Calculated properties

According to DFT-PBEsol, IrHf2Si2 in C2/m, #12 (P = 8 GPa) has a density of states within about 0.2 eV of the Fermi level of 0.458 states/eV per atom.

At the DFT-PBEsol level, KRbC2O2 in Cmcm, #63 (uniaxial [010] strain of +3%, laterally clamped) shows an electron effective mass of 0.65 electron masses.

According to MACE-MPA-0 (machine-learned potential), TaCo2Al5 in I4/mmm has a lowest optical phonon at the zone centre (negative if imaginary) of 117.9 cm⁻¹.

At the MACE-MPA-0 (machine-learned potential) level, C2N4O4S3 in C2/c, #15 (remark: doubtful: it includes the strain energy of another functional's geometry) shows a formation energy of 0.07 eV per atom.

At the MS-PBEl level, Sn2LiLu in P4/nmm, #129 (with the lattice vectors of LuZnSn2) shows a density of states within about 0.2 eV of the Fermi level of 0.498 states/eV per atom.

According to HSE06@PBE, Al5Ga3As8 in Cm, #8 has a computed smallest direct gap of 1.801 eV.

According to DFT (LDA), Pd3RuNb2Si4 in P-4m2, #115 (P = 15 GPa) has a volume of 13.8 Å³ per atom.

At the DFT-PBEsol level, Ga2NiHf6 in P-62m, #189 (ε_[0001] = -1.5%, uniaxial) shows a volume of 18.5 Å³ per atom.

At the DFT-HSE06 level, In2Ba3O6 in I4/mmm, #139 (ε_[100] = +0.75%, uniaxial) shows a computed smallest direct gap of 2.803 eV.

At the SevenNet-l3i5 (machine-learned potential) level, Mn3CP in Cmcm, #63 (remark: doubtful: it relaxed to a cell whose proportions differ from the given one's by over 8%) shows a bulk modulus of 207 GPa.

According to BEEF-vdW, Ga2Cu3Ag3 in Pmmm, #47 has a formation energy of 0.03 eV per atom.

At the DFT-PBEsol level, PtCuGaIn in F-43m shows a volume of 15.6 Å³ per atom.